According to transition-state theory on HSE06-D3(BJ)//r2SCAN+rVV10, the reaction GeH4(g) → GeH3* + H* (dissociative adsorption; GeH3 goes to the Ga atom and H to the P atom) at two bonded surface atoms (bare Ga and bare P) on clean (110) GaP (in-plane supercell area of 1.25 nm²) (remark: r2SCAN+rVV10 missed its lab check on barriers) has a log10 of the rate of crossing the barrier in s⁻¹ (from the gas at 1 Torr, per free site, 400 °C) of -2.1, a log10 of the rate of crossing the barrier in s⁻¹ (from the gas at 1 Torr, per free site, 550 °C) of -1.0, a log10 of the rate of crossing the barrier in s⁻¹ (from the gas at 1 Torr, per free site, 700 °C) of -0.2, a log10 of the rate constant of crossing the barrier in s⁻¹ (from the adsorbed state, 400 °C) of 3.8, a log10 of the rate constant of crossing the barrier in s⁻¹ (from the adsorbed state, 550 °C) of 5.4 and a log10 of the rate constant of crossing the barrier in s⁻¹ (from the adsorbed state, 700 °C) of 6.6.
At the LAK on r2SCAN geometries level, S-doped InN (P63mc, 2.78% of N sites substituted, 8.9×10²⁰ cm⁻³) (periodic dopants in the neutral charge state, lattice vectors of the r2SCAN-relaxed undoped host, spin-orbit effects omitted) (remark: not checked against measurements) shows a band velocity relative to the undoped band's (corrected for the array's band folding, at the Fermi surface) of 1, a spectral weight kept by the unfolded band (at the Fermi surface) of 98 %, a share of the band on S (at the Fermi surface) of 0.9 % and a share of the band on the replaced atom before doping (at the Fermi surface) of 1.6 %.